{"formula": "K3Lu(PO4)2", "sg": "P21/m, no. 11", "xc": "DFT-r2SCAN", "high-frequency dielectric constant ε∞": 2.63, "vibrational part of the static dielectric constant": 5.41, "optical index n": 1.62, "optical anisotropy Δn": 0.040, "sub-gap reflectivity R": 0.056, "electronic contribution to the polarizability [Å³ per formula unit]": 16.9}
{"formula": "RbGeBr3", "sg": "Pna21, no. 33", "case": "p-type carriers", "xc": "HSE06+SOC", "thermopower S with 1e+18 carriers/cm³ at 300 K [uV/K]": 348, "thermopower S with 1e+19 carriers/cm³ at 300 K [uV/K]": 164, "thermopower S with 1e+20 carriers/cm³ at 300 K [uV/K]": 49}
{"formula": "RbSmSe2", "sg": "R-3m, no. 166", "xc": "r²SCAN+rVV10", "E_f [eV atom⁻¹]": -2.0}
{"formula": "MgZnSn2As4", "sg": "I-4, no. 82", "case": "evaluated at temperature T = 300 K", "xc": "r²SCAN+rVV10", "heat-carrier mean free path (median) [nm]": 210, "median group velocity vg of the heat carriers [km/s]": 2.1, "median τ of heat-carrying phonons [ps]": 87}
{"formula": "ZnGa4As4S", "sg": "R3m, no. 160", "case": "p-type carriers", "xc": "r²SCAN+SOC", "remark": "The undoped crystal's own electrons and holes change the coefficient by 10 μV/K or more up to 10¹⁸ per cm³ at 900 K, and the second set's often at heavier doping and lower temperature too. Those values hang on the gap, and on giving electrons and holes the same relaxation time. r2SCAN usually makes a gap too narrow. HSE06 gives these bands a gap of 1.32 eV", "thermopower S with 1e+18 carriers/cm³ at 300 K [uV/K]": 369, "thermopower S with 1e+19 carriers/cm³ at 300 K [uV/K]": 182, "thermopower S with 1e+20 carriers/cm³ at 300 K [uV/K]": 70, "thermopower S with 1e+21 carriers/cm³ at 300 K [uV/K]": 27}
{"formula": "Sr3MgPdO6", "sg": "R-3c", "case": "electrons", "xc": "r²SCAN+SOC", "remark": "The electrons are so heavy that they may hop rather than move in bands, which the calculation assumes", "thermopower S with 1e+18 carriers/cm³ at 900 K [uV/K]": -884, "thermopower S with 1e+19 carriers/cm³ at 900 K [uV/K]": -686, "thermopower S with 1e+20 carriers/cm³ at 900 K [uV/K]": -487, "thermopower S with 1e+21 carriers/cm³ at 900 K [uV/K]": -286}
{"formula": "KCuO", "sg": "I4/mmm", "case": "at 300 K", "xc": "DFT-r2SCAN", "cutoff frequency for 50% of the phonon heat transport [cm^-1]": 45, "cutoff frequency for 90% of the phonon heat transport [cm^-1]": 107}
{"formula": "ordered Hg0.2Cd0.8Te", "sg": "R3m, no. 160", "xc": "r²SCAN+SOC", "remark": "The undoped crystal's own electrons and holes change the coefficient by 10 μV/K or more up to 10¹⁸ per cm³ at 600 K and up to 10¹⁹ at 900 K, and the second set's often at heavier doping and lower temperature too. Those values, of which some even have their sign reversed, hang on the gap, and on giving electrons and holes the same relaxation time. r2SCAN usually makes a gap too narrow. HSE06 gives these bands a gap of 0.75 eV", "thermopower S (undoped, a direction, 300 K) [uV/K]": -455, "thermopower S (undoped, a direction, 600 K) [uV/K]": -260, "thermopower S (undoped, a direction, 900 K) [uV/K]": -192}
{"formula": "BeGeAsP", "sg": "Cc, no. 9", "xc": "DFT-r2SCAN", "Raman shift of the strongest line [cm^-1]": 241, "area percentage of the strongest Raman peak": 25, "Raman efficiency dS/dΩ of the most intense line [×10⁻⁹ per cm per sr]": 4500, "Raman efficiency summed over all modes [×10⁻⁹ per cm per sr]": 18000, "average electronic dielectric constant": 10.36}
{"formula": "CsAgCl3", "sg": "I4/mmm, no. 139", "case": "p-type carriers", "xc": "HSE06+SOC", "thermopower S with 1e+18 carriers/cm³ at 900 K [uV/K]": -11, "thermopower S with 1e+19 carriers/cm³ at 900 K [uV/K]": -11, "thermopower S with 1e+20 carriers/cm³ at 900 K [uV/K]": -10, "thermopower S with 1e+21 carriers/cm³ at 900 K [uV/K]": 13}
{"formula": "sillimanite (Al2SiO5)", "xc": "DFT-r2SCAN", "isochoric specific heat capacity (298 K) [J g⁻¹ K⁻¹]": 0.757}
{"formula": "NdRu2P2", "sg": "I4/mmm, no. 139", "xc": "DFT-r2SCAN", "remark": "has imaginary modes", "lowest phonon frequency ω_min (imaginary shown as negative) [cm^-1]": -39, "ω_max [cm^-1]": 401}
{"formula": "Cs2SiSe4", "sg": "C2/m", "case": "electrons", "xc": "HSE06+SOC", "highest power factor normalised by the relaxation time at 300 K [×10¹⁰ W/(m K² s)]": 5.8, "highest power factor normalised by the relaxation time at 600 K [×10¹⁰ W/(m K² s)]": 8.0, "highest power factor normalised by the relaxation time at 900 K [×10¹⁰ W/(m K² s)]": 7.5}
{"formula": "BaCo2(PO4)2", "sg": "P-3, no. 147", "xc": "r²SCAN+U and HSE06", "position of the strongest infrared absorption band [cm^-1]": 972, "maximum IR mode intensity [km/mol]": 4046, "total infrared intensity [km/mol]": 8422, "highest longitudinal-optic (LO) polar mode frequency [cm^-1]": 1273}
{"formula": "NaSr3BiO6", "sg": "R-3c, no. 167", "case": "evaluated at temperature T = 300 K", "xc": "DFT-r2SCAN", "κL along a [W/(m K)]": 3.4, "κL along b [W/(m K)]": 3.4, "c-axis phonon thermal conductivity kph [W/(m K)]": 4.0}
{"formula": "CuInGa4Te8", "sg": "P-42m, no. 111", "case": "evaluated at temperature T = 600 K", "xc": "r²SCAN+rVV10", "heat-carrier mean free path (median) [nm]": 32, "median group velocity vg of the heat carriers [km/s]": 1.6, "median τ of heat-carrying phonons [ps]": 18}